{"compound": "(Na, Nb) co-substituted perovskite SrTiO₃ (4 Na on Sr sites and 4 Nb on Ti sites per 8 formula units)", "system": "one SQS realization, zero-stress geometry, s.g. P1, a ≤ b ≤ c in pseudocubic notation", "method": "DFT-PBEsol", "remark": "not checked against measurements", "lattice parameter along the a axis [Å]": 3.870, "lattice parameter b [Å]": 3.913, "lattice constant c [Å]": 3.942, "formula-unit volume [Å^3]": 59.69}
{"compound": "reorganized amorphous Ta₂O₅ surface with OH termination after HCl adsorption to a coverage of 1.6 nm⁻²", "system": "1.27 nm² surface cell", "method": "r²SCAN+rVV10", "remark": "one patch of a glass that a learned potential made; the starting surface has a lower form", "q_Ta from Bader analysis before modification, averaged over surface Ta that will bond to 1 added Cl [e]": 3.03, "mean Bader charge of surface Ta bonded to 1 added Cl, after modification [e]": 3.01, "initial mean bond distance to back-bonded O neighbors, intact bonds, for surface Ta that takes up 1 added Cl [Å]": 1.971, "average length of the unbroken Ta–O back bonds after surface modification, for surface Ta atoms with 1 added Cl attached [Å]": 1.985}
{"compound": "a-In-Ga-O (cation ratio In:Ga = 1:5)", "system": "nearest metal to an H on metal at interstitial H (charge -1)", "method": "HSE06 on r²SCAN geometries", "remark": "such values missed their lab check; a learned potential made the glass; some sites include a lasting rearrangement of the glass; most sites probably have a lower form", "mean absolute ⁷¹Ga quadrupolar coupling constant C_Q over 29 sites where that atom is Ga [MHz]": 23.4, "lower end of the range of unsigned ⁷¹Ga quadrupole couplings C_Q at 29 such gallium sites [MHz]": 6.7, "maximum absolute ⁷¹Ga quadrupolar coupling constant C_Q among 29 sites where that atom is Ga [MHz]": 36.8, "1σ scatter in the magnitude of C_Q(⁷¹Ga) over 29 sites occupied by Ga [MHz]": 9.9, "mean absolute ⁷¹Ga quadrupolar coupling constant C_Q for the 14 GaO_3H_1 sites [MHz]": 26.1, "mean absolute ⁷¹Ga quadrupolar coupling constant C_Q for the 11 GaO_4H_1 sites [MHz]": 22.4}
{"compound": "cubic CTa", "space_group": "Fm-3m", "system": "isolated [111] wire in vacuum, 0.43 nm in diameter,, 10 atoms per unit cell, composition Ta₅C₅", "method": "DFT-r2SCAN", "bond deficit of the ideal cut normalised to the bulk bond count (r_cut = 2.68 Å) [%]": 53, "fraction of undercoordinated atoms in the ideal bulk-cut structure [%]": 100}
{"compound": "hydroxylated α-Al₂O₃(0001), with 15.3 bridging OH per nm²", "system": "reaction O-Al(iBu)2* + H2O → O-Al(iBu)(OH)* + isobutane (co-reactant's ligand exchange; following O-H* + Al(iBu)3 → O-Al(iBu)2* + isobutane; the grafted Al is bonded to one O and one OH of the surface), 1.37 nm² supercell", "method": "transition-state theory on HSE06-D3(BJ)//r²SCAN+rVV10", "remark": "r2SCAN+rVV10 missed its lab check on barriers", "log_10 r for barrier crossing from the gas phase (r in s⁻¹ per unoccupied site, p = 1 Torr, T = 100 °C)": -1.2, "log_10 r for barrier crossing from the gas phase (r in s⁻¹ per unoccupied site, p = 1 Torr, T = 200 °C)": -0.5, "log_10 r for barrier crossing from the gas phase (r in s⁻¹ per unoccupied site, p = 1 Torr, T = 300 °C)": -0.1, "log_10 r for barrier crossing from the gas phase (r in s⁻¹ per unoccupied site, p = 1 Torr, T = 400 °C)": 0.2, "log_10 k(100 °C) for barrier crossing by the adsorbed reactant (k in s⁻¹)": 0.8, "log_10 k(200 °C) for barrier crossing by the adsorbed reactant (k in s⁻¹)": 3.2}
{"compound": "amorphous In-Zn oxide (In:Zn = 1:5)", "system": "O atom (bonded to 4 Zn at 1.88 to 2.02 Å) (the higher in coupling of 2 such), defect-free, quenched sample 6", "method": "HSE06 on r²SCAN geometries", "remark": "such values missed their lab check; a learned potential made the glass", "C_Q (e²qQ/h) of ¹⁷O [MHz]": 1.43}
{"compound": "V_Al near the SiO₂/Al₀.₂₅Ga₀.₇₅N interface on the polar faces of Al₀.₂₅Ga₀.₇₅N", "system": "interface 1 (SiO₂ against metal-polar (0001) Al₀.₂₅Ga₀.₇₅N), 5.8 Å into Al₀.₂₅Ga₀.₇₅N, bonded to 4 N", "method": "DFT-r2SCAN", "remark": "one site in one model; the defect moves or rebonds away from this site; not converged with the cell's size; an unsure charge correction; the same calculation in HSE06 missed its lab check", "E(+3/0) − EV, with EV of Al₀.₂₅Ga₀.₇₅N [eV]": 0.47}
{"compound": "a single Au adatom on monolayer 1T-SnS2", "method": "DFT-PBEsol", "remark": "the same calculation in r2SCAN+rVV10 missed its lab check on metal adatoms", "energy of adsorption from the free atom (negative for stable adsorption) [eV]": -2.320}